Simulation summary

crystal; symmetry; theory; remark; magnetic moment per atom [Bohr magnetons per atom]
LiMoF4; P-1, triclinic; r2SCAN meta-GGA; -; 0.0
KBiTc2O6; R3, rhombohedral; r2SCAN+rVV10; -; 0.0
Fe2OF4; P2/m, monoclinic; PBE+U; -; 0.0
CsRbV2H6; P-6m2, hexagonal; HSE06 hybrid DFT; -; 0.0
Y6NiGa2; Immm, orthorhombic; r2SCAN meta-GGA; -; 0.0
ScUO3; Pnma, orthorhombic; r2SCAN+U; -; 0.0
CsAgCl2; Pna21, orthorhombic; r2SCAN meta-GGA; -; 0.0
diphosphorus tetrachloride; P-1, triclinic; r2SCAN+D4; -; 0.0
NaTl; Fd-3m; DFT (PBE); -; 0.0
RbSb4O6I; P6/mmm, hexagonal; HSE06 hybrid DFT; -; 0.0
SrCd2P2; P-3m1, trigonal; DFT (PBE); -; 0.0
KPt2InS6; C2/m, monoclinic; r2SCAN meta-GGA; -; 0.0
CeRu3Si2; P6/mmm; DFT (PBE); -; 0.0
Ra2LaTaO6; C2/m; r2SCAN meta-GGA; -; 0.0
GdTeCl; Pmmn, orthorhombic; r2SCAN+rVV10; -; 0.0
RbNa2HoBr6; C2, monoclinic; r2SCAN+rVV10; 4f moments left out; 0.0
BaFe3(PO4)3; Imma; r2SCAN+U; the magnetic order is undecided; 0.0
Ca2Mn3O8; C2/m; r2SCAN meta-GGA; -; 0.0
CaAuGa3; I4mm, tetragonal; r2SCAN meta-GGA; -; 0.0
BaTaSbO6; P-6c2, hexagonal; r2SCAN meta-GGA; -; 0.0
Ba2BiH; I4/mmm, tetragonal; r2SCAN+rVV10; -; 0.0
CuAu7; R3m, rhombohedral; r2SCAN meta-GGA; -; 0.0
potassium hexafluoroplumbate; P21/c, monoclinic; r2SCAN+rVV10; -; 0.0
K2SiP2; Ibam, orthorhombic; HSEsol; -; 0.0
Cs2SrCaBi2; Pccm, orthorhombic; r2SCAN+rVV10; -; 0.0
GeTa4Te4; Ibam; r2SCAN+rVV10; -; 0.0
Cs3AuSn2O3; P-3m1, trigonal; vdW-DF3-opt2; -; 0.0
Lu3InO6; R3, rhombohedral; r2SCAN+U; -; 0.0
manganese metasilicate; C2221, orthorhombic; r2SCAN+U; -; 0.0
La3SbTe3; C2, monoclinic; r2SCAN meta-GGA; -; 0.0
K3BCl6; C2/m, monoclinic; r2SCAN+rVV10; -; 0.0
Co3MnN4; I-42m, tetragonal; r2SCAN meta-GGA; -; 0.0